According to HSE06 on r2SCAN geometries, an extra Zr atom in amorphous Si3N4 (mean over cells' lowest sites) (remark: not checked against measurements; a learned potential made the glass; the guest binds to a flaw of the glass in some cells) has a transition level above valence band (+4/+2) of 1.12 eV and a transition level above valence band (+2/0) of 1.89 eV.

At the DD-r2SCAN level, Li on Mg's site next to Na on Mg's site in MgO (Fm-3m) (in its lowest form at each charge) (remark: not checked against measurements) shows a transition level above valence band (0/-1) of 1.66 eV, a pressure coefficient of the transition level's height above the valence band (0/-1) of -2 meV/GPa and a pressure coefficient of the transition level's depth below the conduction band (0/-1) of 67 meV/GPa.